Simulation summary

Ca2MgAu7 [P-4m2, no. 115] | r²SCAN | 450 nm reflectance 47 % | 550 nm reflectance 57 % | 633 nm reflectance 61 % | 650 nm reflectance 61 %
RbNaOsF6 [P312] | r²SCAN | saturation magnetic polarisation J_s 0.14 T
LiZr5P6 [C2/m, no. 12] | r²SCAN | atomic volume 18.5 Å³ per atom
CoFeP4O12 [C2/c, no. 15] | r2SCAN+U | E_form -2.26 eV atom⁻¹
ZnTi5N6 [C2/m] | r²SCAN | average atomic basin volume of zinc from Bader analysis 8.0 Å³ | average atomic basin volume of titanium from Bader analysis 7.7 Å³ | average atomic basin volume of nitrogen from Bader analysis 11.4 Å³
BaCuB2O5 [C2, no. 5] | r²SCAN | energy above the convex hull 23 meV per atom | cohesive energy 6.02 eV atom⁻¹ | crystallographic density D_x 4.24 g/cm^3
CsInThBr6 [P-31c, no. 163] | r2SCAN+rVV10 | principal EFG component V_zz at the Cs site 3.48 ×10²¹ V/m² | asymmetry parameter of the electric field gradient at Cs 0.00 | absolute value of eQV_zz/h at the cesium nucleus 0.289 MHz | Cs NQR frequency ν_NQR (highest line) 0.062 MHz | principal EFG component V_zz at the In site 3.48 ×10²¹ V/m² | asymmetry parameter of the electric field gradient at In 0.00
Na2PaBr6 [P-31c] | r2SCAN+rVV10 shifted to the HSE06 gap | ordinary index n_o at 589 nm (E ⊥ c) 1.78 | c-axis refractive index at 589 nm 1.76